bare GaAs(110) surface, reaction Ga(CH3)3(g) → Ga(CH3)2* + CH3* (dissociative adsorption; Ga(CH3)2 goes to the N atom and CH3 to the Ga atom) at two bonded surface atoms (bare Ga and bare N), 1.35 nm² surface cell by r²SCAN+rVV10 -> product-state bond length of the newly formed Ga–N bond 1.94 Å, product-state bond length of the newly formed C–Ga bond 1.99 Å
ZrB2/o-HfO2/ZrB2 stack in short circuit ((001)-oriented Pca2_1 film, Zr-terminated (0001) electrodes), 8-cation-layer film, ZrB2 (AlB2 structure) strained to the film lattice, abrupt monodomain model, polarization referenced to the cubic fluorite phase and pointing from the first layer to the last by r²SCAN+rVV10 (remark: not checked against measurements) -> g(E_F) for cation layer 1 0.074 per eV per cation, g(E_F) for cation layer 2 0.0059 per eV per cation, g(E_F) for cation layer 3 0.00075 per eV per cation, g(E_F) for cation layer 4 0.00015 per eV per cation, g(E_F) for cation layer 5 0.00089 per eV per cation, g(E_F) for cation layer 6 0.017 per eV per cation
zinc-blende gallium arsenide, Ga-site Sn adjacent to As-site N, charge 0, spin 1/2, about C3v symmetry, nucleus: Ga with 4 As at 2.45 to 2.46 Å, 6.47 Å from the atom with the most spin, mean of 3 alike by DD-PBE0 on HSE06 geometries (remark: a mean over unlike nuclei or directions) -> net spin within the atom's Voronoi cell 0.020 electrons
luzonite Ga3AlAs4 (P-43m), Al-site W, alloy with ordered site occupancies by r²SCAN (remark: this charge state isn't settled) -> shortest W–As bond length, q = 0 2.45 Å, displacement of W from the lattice site in charge state 0 0.01 Å